Within optB86b-vdW, Ca6SeSTe4 (No. 12) is found to have a theoretical bandgap energy of 1.47 eV. Within DFT (r2SCAN), CaS2 (calcium disulphide) (No. 140) is found to have a theoretical bandgap energy of 1.46 eV. Within HISS, V3Pd4 (P6/mmm) is found to have a theoretical bandgap energy of 0.00 eV. Within r2SCANh, Sr4SbCl5 (No. 71) (in the Ba4SbCl5 lattice) is found to have a theoretical bandgap energy of 2.39 eV. In experiments on unstrained AlSb (sphalerite, F-43m), the band gap is 1.6 eV (298 K). AlSb (aluminium antimonide) (ε_biax = -3.6% in the (001) plane) was studied in DD-RSH-CAM, where its theoretical bandgap energy equals 1.36 eV. LaCu4In2 (I4/mmm) (on the lattice of LaPd4In2) was studied in DFT-PBEsol, where its theoretical bandgap energy equals 0.00 eV. Within hybrid DFT (HSE06), Li2BeSnSe4 (I-4) is found to have a theoretical bandgap energy of 2.84 eV. HfNb2Ti3N6 (P312) (on the lattice of HfNb2Mo3N6) was studied in r2SCAN-L, where its theoretical bandgap energy equals 0.00 eV.